{"compound": "bare monoclinic ZrO2(-111)", "system": "surface Zr atom (bonded to 7 O, and to O of the adsorbate; 1.4 Å below the adsorbate-free surface's top heavy atom) beside reacted SiMe3(OMe) (split into C3H9Si (on O) and CH3O (on Zr)), coverage 0.75 per nm²", "method": "r2SCAN+rVV10", "remark": "other products may be lower", "shortest Zr-O bond distance [Å]": 1.97, "length of the longest zirconium–oxygen bond [Å]": 2.41, "Zr–O(ads) bond length [Å]": 2.44}